Calculated properties

* Ba<sub>2</sub>Sc<sub>2</sub>O<sub>5</sub> (space group C2/m), in the unit cell of Sr<sub>2</sub>Sc<sub>2</sub>O<sub>5</sub>: r²SCAN nearest-neighbor distance averaged over all atoms 2.092 Å, average nearest-neighbor distance at the 7-coordinate Ba site 2.681 Å